First-principles data

[r²SCAN] Ru3Al2B2 [Cmmm], (100) surface, 7.6 Å film: electron work function = 4.41 eV
[MACE-MPA-0 (machine-learned potential)] hexagonal ScNi3Ga2 [P63/mmc]: cell volume per atom = 13.8 A^3/atom
[mBEEF] orthorhombic CuAgIn2Sn2Se8 [Imm2] (remark: doubtful: it includes the strain energy of another functional's geometry): formation energy = -0.37 eV atom⁻¹
[r²SCAN+D4] monoclinic CuCd2GaS4 [Cm], neutral Cd antisite on the Ga site, 32-site supercell, all Δμ = 0 relative to the elemental phases: formation enthalpy = 0.38 eV
[MS-PBEl] trigonal BeCdSSe [P3m1], neutral missing Be atom, 36-site supercell, all Δμ = 0 relative to the elemental phases (remark: doubtful: it includes the strain energy of another functional's geometry): formation enthalpy = 1.97 eV
[HSE06] (010)-oriented monoclinic AgInSTe surface [Cc], film 13.0 angstroms in thickness: CBM depth below vacuum = 4.18 eV
[HSE06] MoO3-II [P21/m], Si substituting for Mo, 1 in 8: calculated largest energy gap near the Fermi level = 2.274 eV, calculated E_LUMO − E_HOMO = 2.274 eV, net spin magnetization integrated over the cell = 2 μ_B, maximum spin magnetic moment on a single atom = 1.100 μ_B; vs measured: undoped MoO3 (Pnma): band gap 2.9 eV (direct)
[LDA] CaNiAgGe [P4/nmm]: DOS within ~0.2 eV of E_F = 0.626 states/eV per atom
[r²SCAN] hexagonal Ba3Mg3CuAu2 [P-62m]: crystal density = 5.933 g/cm^3, mean nearest-neighbor separation = 3.111 angstrom, a-axis lattice constant = 8.331 angstrom, c-axis lattice parameter = 4.388 angstrom, Au–neighbour distance averaged over the 6 closest atoms = 3.325 angstrom, Cu–neighbour distance averaged over the 6 closest atoms = 2.843 angstrom
[GGA-PBEsol] PdAl, (110) film, thickness ~10 Å, Ga replacing the outermost Al atoms: electron work function = 4.71 eV
[mTASK] monoclinic Mn2VPO7 [Cm], neutral interstitial Li atom, 33-atom host supercell: net spin magnetization integrated over the cell = 31 μ_B, maximum spin magnetic moment on a single atom = 4.674 μ_B
[GGA-PBEsol] monoclinic Ba2Zr6O13 [C2/m], neutral Ba antisite on the Zr site (site 2 of 3), 42-site supercell, all Δμ = 0 relative to the elemental phases: formation enthalpy = -0.19 eV
[HSE06] monoclinic Zn2Sn2PAs3 [C2], substitutional Ge impurity at the P site, 1/4 substitution: calculated largest energy gap near the Fermi level = 0.543 eV, calculated E_LUMO − E_HOMO = 0.000 eV
[r²SCAN] FeIr4Zn [P4/mmm], (101) surface, 10.5 Å film (remark: not the ground state; doubtful): γ_surf = 2.40 J/m²
[GGA-PBEsol] monoclinic YNbO4, substitutional Ba impurity at the Nb site, 1/4 substitution (remark: doubtful): substitution energy = 8.22 eV
[GGA-PBEsol] orthorhombic ScGaAl [Pnma]: formation energy = -0.58 eV atom⁻¹
[r²SCAN] rhombohedral RuPt [R-3m], neutral Pt antisite on the Ru site, 32-atom host supercell: average outward relaxation of the first-neighbor shell around the defect = 0.031 angstrom, maximum atomic displacement in the host lattice = 0.031 angstrom
[optB88-vdW] SiS2 [Pna21], (010) surface, 11.6 Å film (remark: doubtful: it includes the strain energy of another functional's geometry): γ_surf = 0.73 J/m²
[r²SCAN] roterbärite (CuPdBiSe3), (001)-oriented surface, film 13.3 angstroms in thickness: VBM depth below vacuum = 5.22 eV
[PBEsol+SOC] MnIr2Al4 [R-3m], (0001) surface, 20.1 Å film (remark: doubtful: it includes the strain energy of another functional's geometry): γ_surf = 1.77 J/m²
[r²SCAN] trigonal La3Pt9AlB2 [P-3m1]: a-axis lattice constant = 5.829 angstrom, c-axis lattice parameter = 9.232 angstrom
[SevenNet-0 (machine-learned potential)] (001)-oriented monoclinic RuIr3Co surface [C2/m], film 10.1 angstroms in thickness: γ_surf = 2.55 J/m²
[LDA] wurtsalt ZnZrN2 [P3m1], (11-20) surface, 9.8 Å film: CBM depth below vacuum = 2.56 eV
[r²SCAN] LiNbRhIn [F-43m]: cell volume per atom = 15.7 A^3/atom